Simulation summary

Compound & Space group & Case & Theory & Remark & Result \\
\hline
low-density a-InGaZnO4 model with ρ = 4.75 g·cm⁻³ & - & O atom (bonded to 2 Ga and 2 Zn; to 2 Ga and 1 Zn without the defect; 2.53 Å from the defect) at interstitial H (charge -1; as H on metal; nearest metals Ga at 1.7 Å, In at 2.0 Å, In at 2.4 Å, In at 3.2 Å and Ga at 3.4 Å) & HSE06 on r2SCAN geometries & such values missed their lab check; a learned potential made the glass; usually not the lowest form at this charge & ¹⁷O quadrupolar coupling constant C_Q 3.38 MHz \\
gaseous GeEt3Cl⁺ & - & doublet, cation of: chlorotriethylgermane & ωB97X-D3(BJ) & - & E_ZPE 5.361 eV \\
BuNH2 adsorbed on TiN(111), with a full layer of O in the places of the next N, and H on one O in three & - & not dissociated, surface concentration 1.08E14 cm-2 & rev-vdW-DF2 & not checked against measurements; an idealized termination; at best metastable, as a reacted form is lower in r2SCAN+rVV10 & binding energy to the surface (negative if bound) -1.07 eV \\
adsorbed CH3CH2CH3 on the Si-terminated (011) facet of IrSi (axes chosen so that b < a < c) & - & - & optB88-vdW//rev-vdW-DF2 & the same calculation in rev-vdW-DF2 missed its lab check & ΔE_ads (negative for stable adsorption) -0.42 eV; energy of formation from CH4(g) and H2(g) 0.92 eV \\
gas-phase dissociative ionization e⁻ + Pd(allyl)2 → Pd(allyl) + allyl⁺ + 2 e⁻ & - & - & B2GP-PLYP-D3(BJ)//ωB97X-D3(BJ) & not checked against measurements & Eth (thermochemical, 0 K) 11.17 eV \\
quartz (SiO2) & P3_221 & pair made of a Cu interstitial and Al at the Si position, charge 0, C1 symmetry, local vibrational mode: the only one, mostly of atoms other than the defect's Al, in a phonon gap & r²SCAN & its lab check passed, but had no case like this & harmonic frequency ω 999 cm^-1; harmonic wavenumber after ¹⁶O → ¹⁸O isotopic substitution of one oxygen atom 1.78 Å from the defect's aluminum 966 cm^-1 \\
amorphous indium-gallium oxide (3:1 In:Ga) & - & In atom (bonded to 6 O; 3.67 Å from the defect) at an O vacancy holding one H (charge -1; as H on metal; the missing O was bonded to 3 In and 1 Ga; nearest metals Ga at 1.3 Å, In at 1.7 Å, In at 2.6 Å, In at 2.6 Å and In at 3.7 Å) & LAK on r2SCAN geometries & such values missed their lab check, which had only other elements; a learned potential made the glass; metals trap two of the electrons, and in HSE06 such forms are almost never as stable as charge +1; the sign means little, as η is near 1 & ¹¹⁵In quadrupolar coupling constant C_Q 151 MHz \\
amorphous SiBCN with 8% H (modelled as Si28B24N54C8H10) & - & reaction B-N + NH3 → B-NH2 + H-N of one molecule with one B-N bond, at one 1.44 Å bond picked as typical, with the attacked B bonded to 2 N and 1 C, and the leaving N to 2 B and 1 Si at angles of 98° and 129° to the bond & PBE0-D3(BJ) on r2SCAN+rVV10 geometries & the same calculation in r2SCAN+rVV10 missed its lab check on reaction energies; the glass is a bond-switching model; this glass's gap and easiest reactions may be those of defects; the attacked bond doesn't fully break & energy of reaction from the separated gas molecule and glass, negative when energetically favored -0.60 eV \\
Si3N4 on the polar faces of Al0.25Ga0.75N & - & N atom (bonded to 3 Ga at 1.87 to 1.88 Å; 3.6 Å from the defect's centre; 0.8 Å into the Al0.25Ga0.75N from the interface at the N face (000-1) of Al0.25Ga0.75N) at a Si dangling bond (backed by three N) (charge 0; spin moment 1 μB; 1.0 Å into the amorphous Si3N4 from the interface at the N face (000-1) of Al0.25Ga0.75N) in a stack & r2SCAN ΔSCF on HSE06 geometries & atoms' shifts narrowly missed their lab check; one small model of the interface; the mean of any spin-split line & N 1s binding energy shift with respect to the same atom without the defect 0.00 eV \\
amorphous Al2O3 between TiN(001) electrodes with 5.2 more O per nm² & - & added O atom (bonded to 5 Ti at 2.06 to 2.25 Å; in the electrode's outer plane) at O on N's site (in the electrode's outer plane) in a stack & r2SCAN ΔSCF & atoms' shifts narrowly missed their lab check; one small model of the interface; the stack has a lower, rebuilt form; the shift's zero is unsure by a few tenths of an eV & ΔBE(O 1s) vs. the defect-free a-Al2O3 average at 3–5.5 Å from the metal -0.15 eV \\
diamond cubic Si & - & O at a substitutional site, -1 charge state, spin 1/2, O relaxed to an interstitial-like position next to its vacated site, excluding scattering by free carriers & r2SCAN + T-matrix and Boltzmann transport & this method missed its lab check on dopants that give free carriers; leaves out scattering by the defect's spin or reorientation & kL (300 K, defect conc. 1e17 cm⁻³) 164 W/(m K); lattice component of the thermal conductivity at 300 K with 1 × 10¹⁸ defects per cm³ 158 W/(m K); lattice thermal conductivity at 300 K for a defect concentration of 1 × 10¹⁹ cm⁻³ 127 W/(m K); lattice thermal conductivity at 300 K for a defect concentration of 1 × 10²⁰ cm⁻³ 63.6 W/(m K) \\
B at the coincidence interface of Mo(110) with β-Si3N4(0001) & - & one solute atom per 1.05 nm², matched at 15:2 surface cells, rotated by 19.5°, Si3N4 strained by 3.6% and 1.5% & GGA-PBEsol & the same calculation in r2SCAN missed its lab check; an idealized interface, with no sites tried inside the Si3N4; the fracture surfaces are metastable & ΔW_sep per solute atom (Rice-Wang), solute on the Mo fracture surface, negative for embrittlement -0.13 eV \\
the gas-phase reaction W(O)Et4 → W(O)HEt3 + C2H4 & - & - & PBE0-D3(BJ) & not checked against measurements & reaction enthalpy at 298 K 89.4 kJ mol⁻¹; entropy of reaction, ΔS_rxn (T = 298 K, P = 1 bar) 163 J/(mol K) \\
surface Si vacancy on Hf/Si-terminated HfSi(110) (FeB structure) & - & unreconstructed surface & r2SCAN + transition-state theory with r2SCAN vibrations & this method missed its lab check on pure metals' adatoms; a lower path may exist; uses lower magnetic states in which it wasn't relaxed; another, rearranged cut of this plane is lower; this ideal face wouldn't be stable in equilibrium & log10 of the defect diffusion coefficient in cm²/s at 300 °C perpendicular to [001] -23.9; log10(δD_s / cm³ s⁻¹) at 100 °C across [001], stoichiometric crystal -74.5; log10(δD_s / cm³ s⁻¹) at 300 °C across [001], stoichiometric crystal -51.1; log10(δD_s / cm³ s⁻¹) at 400 °C across [001], stoichiometric crystal -44.7 \\
5-layer stack of WS2 in AbA BcB AbA BcB CbC stacking & - & sites labeled bottom to top, uppercase for anions and lowercase for cations & DFT-LDA & not checked against measurements & ΔV (electrostatic potential averaged over atomic sites, layer 2 − layer 1, counted from the bottom) -65.6 mV; ΔV (electrostatic potential averaged over atomic sites, layer 3 − layer 2, counted from the bottom) 76.9 mV; ΔV (electrostatic potential averaged over atomic sites, layer 4 − layer 3, counted from the bottom) -78.4 mV; ΔV (electrostatic potential averaged over atomic sites, layer 5 − layer 4, counted from the bottom) -12.9 mV \\
gaseous Cu(acac)(NH3) & - & name: (acetylacetonato)(ammine)copper & binary-encounter-Bethe (BEB) theory on Hartree-Fock orbitals with an ωB97M-V threshold & not checked against measurements; its ionization threshold is unsure; Hartree-Fock's electronic state may differ from DFT's & peak electron-impact TICS 20.2 Å²; electron kinetic energy at the ionisation cross-section peak (E_peak) 90 eV \\
pristine NiAl(110) against an amorphous HfO2 surface carrying 6.7 OH groups per nm² & - & initial uptake of MoO2Cl2 with no inhibitor, precursor pressure of 10 Pa & transition-state theory on r2SCAN+rVV10 (no better than guessing on published processes) & this method missed its lab check on sticking probabilities; first steps on ideal surfaces, not a film's selectivity; one patch of a glass that a learned potential made; this approach missed its lab check on selectivity; uptake on NiAl(110) may be too high & log₁₀ of the uptake selectivity ratio, NiAl(110) over HfO2, at 250 °C 0.0; log₁₀ of the uptake selectivity ratio, NiAl(110) over HfO2, at 400 °C 0.0 \\
the reaction OC(O)CC(O)CF2O* → OC(O)CC(O)CFO* + F* on Cu(111) & - & - & rev-vdW-DF2 & this method missed its lab check & transition-state energy relative to the adsorbed reactant 0.12 eV \\
the gas-phase reaction CoCp2 + H2 → CoCpH + CpH & - & - & r2SCAN-D4//PBE0-D3(BJ) & not checked against measurements; a ground state's spin is unsure & reaction enthalpy at 298 K 198.5 kJ mol⁻¹ \\
reaction Co(Me-amd)* + H* → Co* + HMe-amd* on Si-terminated CoSi2(111) & - & HMe-amd: N,N'-dimethylacetamidine, Me-amd: N,N'-dimethylacetamidinate & harmonic transition-state theory on rev-vdW-DF2 & this method missed its lab check on barriers; only an estimate, as no saddle converged & common logarithm of the rate constant of the forward reaction in s⁻¹ per site, at 200 °C and unit coverages 0.8; common logarithm of the rate constant of the forward reaction in s⁻¹ per site, at 300 °C and unit coverages 2.9; common logarithm of the rate constant of the forward reaction in s⁻¹ per site, at 400 °C and unit coverages 4.4; log10 of the site-normalized backward rate constant in s⁻¹ at unit coverages, 300 °C 9.2 \\
polar orthorhombic (Pca21) Hf0.5Zr0.5O2 with Co on 6.25% of the cation sites and compensating vacancies on 3.12% of the O sites & - & zero external stress, single Hf15Zr15Co2O62 SQS cell, concerted ferroelectric switching via tetragonal geometry & DFT-LDA & not checked against measurements; the tetragonal structure is distorted & ferroelectric switching barrier 34.5 meV per formula unit; energy of the polarization-reversed state with respect to the starting state, for a fixed dopant arrangement 6.1 meV per formula unit \\
bare W(110) & - & reaction Hf(NMe2)4 → C8H23HfN4* + H* (by C-H scission; Hf(NMe2)4 = tetrakis(dimethylamido)hafnium) at a full inhibitor layer of (diethylamino)trimethylsilane (bound by SiMe3(NEt2) → SiC7H18N* + ½ H2; 2.0 per nm²), less one molecule per cell,, 1.48 nm² cell & r2SCAN+rVV10 & not checked against measurements; an unconfirmed saddle & transition-state energy relative to the separated reactants -1.60 eV; Ea from the adsorbed state 0.21 eV; shift of the transition-state energy by the inhibitor, inhibited less uninhibited surface, each at its best site 2.02 eV \\
monoclinic HfO2 & P2_1/c & Os at the Hf position, net magnetization 2 μB (q = +2), 3 μB (q = +1) & r²SCAN & - & generalised configuration coordinate offset ΔQ between the +2 and +1 charge states 4.42 amu^½ Å; maximum atomic displacement between charge states +2 and +1 0.42 Å \\
an isolated pair of neutral He and B atoms & - & lowest electronic state found, relative to the separate atoms & scalar-relativistic ωB97M-V & not checked against measurements & interaction energy at a separation of 0.25 Å 216.7 eV; interaction energy at a separation of 0.3 Å 152.8 eV; interaction energy at a separation of 0.35 Å 109.7 eV; interaction energy at a separation of 0.4 Å 79.68 eV; interaction energy at a separation of 0.45 Å 58.43 eV; interaction energy at a separation of 0.5 Å 43.19 eV \\